First-principles data

* YAuCuSi$_2$ (yttrium gold copper silicide), slab cut parallel to the (100) plane, approximately 10 Å thick, with Ag on the outermost Au sites: HISS N(E) within ~0.2 eV of E$_F$ 0.241 states/eV per atom
* NiPt$_3$Si$_4$Ge$_4$ (P4/mmm, tetragonal): HSE06 (remark: doubtful: it includes the strain energy of another functional's geometry) NiSiGe–PtSiGe mixing energy (P4/mmm endmembers as reference) 13.74 meV atom⁻¹